Computed values

O interstitial in amorphous InGaZnO$_{4}$ (cooling rate 270 K/ps), at a site where it rests at charge 0 as a peroxide ion, with O bonded to Zn at 2.02 Å, Ga at 2.06 Å, and O bonded to Ga at 1.98 Å, Zn at 2.03 Å, Fermi level at the conduction band minimum, against ½O2; HSE06 (relaxed in HSE06) (remark: a learned potential made the glass; not checked against measurements, and a related check on crystals missed; one site in one model; includes a lasting rearrangement of the glass); defect formation energy E^f[X^q] for q = 0: 0.52 eV; defect formation energy E^f[X^q] for q = -1: -0.59 eV; defect formation energy E^f[X^q] for q = -2: -1.97 eV
gaseous SnI2⁺, doublet, rearranged, cation of: tin diiodide; ωB97X-D3(BJ); harmonic frequency 1 of 3 (lowest to highest): 119 cm-1; harmonic frequency 2 of 3 (lowest to highest): 157 cm-1; harmonic frequency 3 of 3 (lowest to highest): 227 cm-1
H$_{2}$O* + F* → HF* + OH* on Mo(110); rev-vdW-DF2 (remark: this method missed its lab check); energy barrier measured from the isolated adsorbed reactants: 0.48 eV
acid ionization [As(H$_{2}$PO$_{4}$)(OH)$_{2}$](aq) ⇌ H⁺(aq) + [As(HPO$_{4}$)(OH)$_{2}$]⁻(aq), ligand, in any protonation state: phosphate; r2SCAN-D4/SMD//B3LYP-D4 with 12 explicit outer waters (remark: the same calculation in ωB97M-V/SMD missed its lab check; the method's mean absolute error on like measurements is 2.6 log units); −log₁₀ K$_{a}$ (T = 25 °C): -1.3
tellurium-doped GaAs (F-43m) with a dopant concentration of 6.9×10²⁰ atoms/cm³ (3.12% of the arsenic replaced), periodic array of neutral dopants, at the undoped r2SCAN lattice, no spin-orbit coupling; r2SCAN (remark: the same calculation in HSE06 missed its lab check); optical bandgap increase with E$_{F}$ raised rigidly in the undoped host bands to give the same electron count: 0.798 eV; m*$_{e}$,opt of the undoped host in the RBA at matched carrier density: 0.198 m0; unscreened plasma energy of the undoped host in the rigid-band approximation at the same electron concentration: 2.19 eV
FeCl$_{2}$(10$\bar{1}$4), reaction Fe(PMe3)* + PMe3(g) → Fe(PMe3)2* at a top Fe atom (originally bonded to 5 Cl), 1.50 nm² cell; r2SCAN+rVV10 (remark: not checked against measurements); reaction energy of the ligand's uptake: -0.75 eV
amorphous Ta2O5 with 4.7 OH per nm², MoO2Cl2 adsorbed on a full inhibitor layer of (dimethylamino)trimethylsilane (bound by SiMe3(NMe2) + H* → SiC3H9* + C2H7N; 3.9 per nm²), 1.27 nm² cell, gas at 10 Pa; transition-state theory on r2SCAN+rVV10 (remark: not checked against measurements; one patch of a glass that a learned potential made; the slab has a lower form; with estimated vibrations); base-10 logarithm of the equilibrium fractional coverage of the intact adsorbate at 400 °C, without reactions: -10.4
dissociation step *Rh(CH3)Cl2 → *RhCl2 + *CH3 on the (111) facet of Rh; optB88-vdW//rev-vdW-DF2 (remark: this method puts whole depositions too far uphill); reaction energy with each species adsorbed separately: -0.12 eV
Y-substituted wurtzite GaN (16.7% cation-site substitution), (0001) film at 0% biaxial strain, one quasi-random Ga40Y8N48 cell, lowest unconstrained path found for polarization reversal in 48 formula units; PBEsol (remark: not checked against measurements); polarization switching barrier: 89.8 meV per formula unit
hydroxylated α-Al2O3(0001), with 5.1 terminal OH and 5.1 bridging OH per nm², reaction O-H* + HfCl4 → O-HfCl3* + HCl (first ligand exchange), 1.37 nm² cell; r2SCAN+rVV10 (remark: this method missed its lab check on barriers; a higher saddle may lie on the way; other bonds change too); transition-state energy above the adsorbed reactants: 1.48 eV; overall energy barrier including desorption (largest rise from any state to a subsequent one): 1.55 eV
amorphous In-Ga-Zn oxide (In:Ga:Zn = 10:1:1), In atom (bonded to 5 O; 3.63 Å from the defect) at an O vacancy holding one H (charge +1; as H on metal; the missing O was bonded to 3 In; nearest metals In at 2.1 Å, In at 2.2 Å, In at 2.3 Å, In at 3.5 Å and In at 3.8 Å); LAK on r2SCAN geometries (remark: such values missed their lab check, which had only other elements; a learned potential made the glass); nuclear quadrupole interaction constant C_Q(¹¹⁵In): -142 MHz
bare TiN(100) versus amorphous Al2O3 with 7.2 OH per nm², initial uptake of bis(ethylbenzene)molybdenum after the inhibitor bis(dimethylamino)dimethylsilane (100 Pa; a layer with a one-molecule gap in each cell wherever it stays), precursor at 10 Pa; transition-state theory on optB88-vdW//r2SCAN+rVV10 (no better than guessing on published processes) (remark: r2SCAN+rVV10 missed its lab check on sticking probabilities; first steps on ideal surfaces, not a film's selectivity; one patch of a glass that a learned potential made; the limits are for a further step that takes 1 s or no time; the slab has a lower form; this approach missed its lab check on selectivity; uptake on TiN(100) is rough); lower limit of log10 of the uptake rate on TiN(100) over that on Al$_{2}$O$_{3}$ at 150 °C: 0.0; log10(r_TiN(100)/r_Al$_{2}$O$_{3}$) upper bound (150 °C): 15.0
zinc-blende cadmium sulfide, Zn$_{i}$ defect; DD-RSH-CAM; distance between Zn and its nearest neighbor S in the +2 charge state: 2.39 Å
amorphous In-Ga-Zn oxide (In:Ga:Zn = 5:1:6), O atom (bonded to 1 Ga and 2 Zn; 3.47 Å from the defect) at an O vacancy (charge 0; the missing O was bonded to 1 In and 3 Zn; nearest metals In at 1.5 Å, Zn at 1.8 Å, Zn at 1.9 Å, Zn at 2.6 Å and Zn at 3.0 Å); r2SCAN (remark: not checked against measurements; a learned potential made the glass; with the core hole its sign may differ); initial-state O 1s core-level binding energy shift relative to the O average in the defect-free film: -0.21 eV; initial-state O 1s core-level shift (CLS) from the same atom's binding energy in the pristine structure: 0.00 eV
C segregated to the coincidence interface between Ru(0001) and TiN(001), one solute atom per 1.01 nm², matched at 16:11 surface cells, rotated by 4.3°, TiN strained by 3.1% and -0.2%; PBEsol (remark: the same calculation in r2SCAN missed its lab check; an idealized interface, with no sites tried inside the TiN); Rice-Wang strengthening energy per solute atom (positive = strengthening, negative = embrittling), solute remaining on the Ru surface: -0.66 eV
4H-silicon carbide (P6$_{3}$mc, No. 186), Sb$_{Si}$ defect, 4H polytype, hexagonal (h) Si site, charge +1, no free-carrier scattering, 1e20 defects/cm³; PBEsol (partly with r2SCAN force constants) + T-matrix and Boltzmann transport (remark: the same calculation in r2SCAN missed its lab check on dopants that give free carriers; the defect's scattering is probably a little low; from a small supercell, whose images affect the defect strongly); mean phonon-defect scattering rate at 2 THz (force-constant perturbation only): 0.016 ns⁻¹; mean phonon-defect scattering rate at 3 THz (force-constant perturbation only): 0.11 ns⁻¹; mean phonon-defect scattering rate at 4 THz (force-constant perturbation only): 0.49 ns⁻¹; mean phonon-defect scattering rate at 6 THz (force-constant perturbation only): 5.0 ns⁻¹; mean phonon-defect scattering rate at 8 THz (force-constant perturbation only): 41 ns⁻¹; mean phonon-defect scattering rate at 12 THz (force-constant perturbation only): 13 ns⁻¹
zirconium disilicide (ZrSi$_{2}$) (Cmcm, No. 63), W$_{Si}$ defect, the 4c Si site whose nearest neighbor is Si at 2.60 Å; PBEsol + defect scattering theory (remark: not checked against measurements); average residual resistivity per at.% over crystal directions, dilute limit: 123 μΩ cm per at.%
non-crystalline In–Ga–Zn oxide with [In]:[Ga]:[Zn] = 4:2:3, O atom (bonded to 2 In and 1 Ga; to 1 In, 1 Ga and 1 Zn without the defect; 3.36 Å from the defect) at interstitial H (charge +1; as a hydroxyl; nearest metals Zn at 2.5 Å, In at 2.6 Å, Ga at 2.6 Å, In at 3.3 Å and Ga at 3.4 Å); LAK on r2SCAN geometries (remark: such values missed their lab check; a learned potential made the glass; includes a lasting rearrangement of the glass); ¹⁷O quadrupolar coupling constant C_Q: 5.28 MHz
extra lithium atom in a borosilicate glass with four B to 15 Si atoms, charge 0, mean over cells; r2SCAN (remark: not checked against measurements; the glass is a bond-switching model; charge or spin leaves the guest in some cells; a lower path may be missing); energy barrier to migrate 10 Å from the most stable site: 1.14 eV
reaction Ru(tmm)(CO)3* → Ru(tmm)(CO)2* + CO* on Ru(10-15), tmm: trimethylenemethane; harmonic transition-state theory on r2SCAN+rVV10//rev-vdW-DF2 (remark: the same calculation in rev-vdW-DF2 missed its lab check on barriers; an earlier saddle may be higher; it probably has a faster way to split; the saddle is mainly another motion than the bond's breaking); log10(k$_{1}$/s⁻¹), forward step, T = 200 °C: 11.6; log10(k$_{1}$/s⁻¹), forward step, T = 300 °C: 11.8; log10(k$_{1}$/s⁻¹), forward step, T = 400 °C: 11.9; 300 °C reverse rate constant per site at unit coverages, log10(k/s⁻¹): 1.8; log10 of the fraction of gas-phase collisions with the surface that lead to reaction at 300 °C: 0.0
amorphous In-Ga-Zn oxide (In:Ga:Zn = 3:1:2), O atom (bonded to 2 In and 2 Zn at 2.04 to 2.19 Å), defect-free, quenched sample 6; LAK on r2SCAN geometries (remark: such values missed their lab check; a learned potential made the glass); ¹⁷O quadrupolar coupling constant C_Q: -3.65 MHz
silver (Ag) (Fm$\bar{3}$m, No. 225), F$_{i}$ defect, most stable site, F next to 6 Ag, F taken from HF with release of H2; PBEsol on rescaled r2SCAN geometries (remark: not checked against measurements); solution energy E$_{sol}$ excluding zero-point energy: 2.18 eV; solution energy including r2SCAN zero-point energy: 2.11 eV
gas-phase dissociative electron attachment e⁻ + AlBr3(OMe2) → AlBr2(OMe2) + Br⁻; CCSD(T)//ωB97X-D3(BJ) (remark: not checked against measurements); thermochemical threshold E$_{th}$(0 K): 1.29 eV
Ir(CH$_{2}$CHCH$_{2}$)(CO)$_{3}$* + H* → Ir(CO)$_{3}$* + CH$_{3}$CHCH$_{2}$* on Ir(111); harmonic transition-state theory on rev-vdW-DF2 (remark: this method missed its lab check on barriers; a bond is so stretched that an adsorbate may be little more than its pieces; a ligand is bound by another atom than usual; the saddle is only one stage's, and another may be higher; a lower path, on which other bonds change too, may exist; the barrier may be far too high, as the path may not begin at the reactant's lowest pose; DFT didn't follow the whole path); log10 of the forward rate constant in site⁻¹ s⁻¹ at 200 °C and unit coverages: -5.1; log10 of the forward rate constant in site⁻¹ s⁻¹ at 300 °C and unit coverages: -1.6; log10 of the forward rate constant in site⁻¹ s⁻¹ at 400 °C and unit coverages: 0.9
SiH$_{3}$N(CH$_{3}$)$_{2}$ + Si$_{2}$H$_{6}$ → CH$_{3}$N(CH$_{3}$)SiH$_{2}$SiH$_{3}$ + SiH$_{4}$ (silylation, gas phase); ωB97X-D3(BJ); Si-Si distance (new bond in the first product): 2.33 Å; Si-Si Mayer bond order (new bond in the first product): 0.94; first-product Hirshfeld net charge on the reaction-site Si: 0.26 e; Si-H distance (new bond, second product): 1.48 Å; Mayer bond order of the new Si-H bond in the second product: 0.96; Hirshfeld atomic charge of Si in the second reaction product: 0.29 e
pseudomorphic W/Pt(100); rev-vdW-DF2 (remark: the same calculation in r2SCAN+rVV10 missed its lab check on wetting); wetting energy per atom for monolayer 1 (relative to unstrained bulk metal, negative if wetting is favorable): 0.66 eV; energy cost per atom of growing monolayer 2 from strain-free bulk metal: -0.01 eV; energy cost per atom of growing monolayer 3 from strain-free bulk metal: 0.52 eV; formation energy of the first monolayer per unit area, from the bulk metal and the bare substrate: 1.35 J/m2; adsorption energy per atom of the first monolayer, free-atom reference (positive = exothermic): 8.07 eV; energy per atom for the first ML to go subsurface, under the outermost substrate layer: -1.77 eV
one Rh atom on free-standing graphene with a single C vacancy, at 6% biaxial tension; RPBE on r2SCAN+rVV10 geometries (remark: the same calculation in r2SCAN+rVV10 missed its lab check); adsorption energy at the most stable site, relative to the isolated atom (positive = bound): 8.59 eV; ΔE$_{TS}$ for atom permeation, referenced to the gas-phase atom: -7.01 eV; ΔE at the most stable site, relative to an adatom on the defect-free sheet: -7.06 eV; energy of the penetration transition state referenced to the adatom on the pristine sheet: -5.48 eV
wurtzite AlN with 16.7% Zn and 16.7% Ti on the cation sublattice, (0001) film at +2% biaxial strain, one quasi-random Al32Zn8Ti8N48 cell, single domain; r2SCAN+rVV10 (remark: this method missed its lab check); d33,f (clamped film, out-of-plane): 9.33 pm/V
gas-phase reaction MoCl5 + SiH(OSiH3)3 → Mo(Si(OSiH3)3)Cl4 + HCl, second reactant: a molecular model of a hydride; surface modeled: silica; ωB97X-D3(BJ) (remark: another of the model's groups binds in the highest saddle, which may lie too low); activation entropy ΔS‡ at 298 K and 1 bar for the doublet pathway from isolated reactants: -212.7 J/(mol K); ZPVE term in the enthalpy barrier for the doublet channel with respect to infinitely separated reactants: -2.7 kJ mol⁻¹
bare Cu(111) versus methylated amorphous SiO$_{2}$ (a model of SiOCH), with 2.8 Si-CH$_{3}$ and 1.4 OH per nm², initial uptake of dicarbonyl(cyclopentadienyl)(ethyl)ruthenium after the inhibitor (dimethylamino)trimethylsilane (100 Pa; a layer with a one-molecule gap in each cell wherever it stays, which leaves SiOCH with none), precursor at 10 Pa; transition-state theory on r2SCAN+rVV10 (no better than guessing on published processes) (remark: this method missed its lab check on sticking probabilities; first steps on ideal surfaces, not a film's selectivity; one patch of a glass that a learned potential made; the limits are for a further step that takes 1 s or no time; the slab may have a lower form; this approach missed its lab check on selectivity; uptake on Cu(111) may be too low); lower bound on the uptake rate on Cu(111) relative to that on SiOCH at 150 °C, as log10: 10.4; lower bound on the uptake rate on Cu(111) relative to that on SiOCH at 250 °C, as log10: 5.3; lower bound on the uptake rate on Cu(111) relative to that on SiOCH at 350 °C, as log10: 3.7; upper limit of the common logarithm of the uptake rate on Cu(111) divided by that on SiOCH, 150 °C: 15.0; upper limit of the common logarithm of the uptake rate on Cu(111) divided by that on SiOCH, 250 °C: 12.2; upper limit of the common logarithm of the uptake rate on Cu(111) divided by that on SiOCH, 350 °C: 10.0
reaction SiH(OSiH$_{3}$)$_{2}$-SiH$_{3}$ + OH⁻ (Si-Si cleavage, aqueous, Si native oxide cluster model), 3 further explicit waters, etchant at 1 mol/L, associative path; ωB97M-V/C-PCM//B3LYP-D4 (remark: this method missed its lab check; in ωB97M-V/SMD it lies below a neighboring minimum, so is no barrier from that side); free energy of TS1 (Si–O formation with H transfer) relative to the isolated reactants at 25 °C: 34.1 kJ mol⁻¹; free energy of the H-transfer transition state TS3 relative to the isolated reactants at 25 °C: -25.9 kJ mol⁻¹
polar Pca2₁ phase of HfO$_{2}$ with 12.5 cat.% Sc and compensating vacancies on 3.12% of O sites, stress-free, one quasi-random Hf28Sc4O62 cell; r2SCAN+rVV10; mean Z* of Sc: 3.92 e; mean Z* of Hf: 5.15 e; mean Z* of O: -2.58 e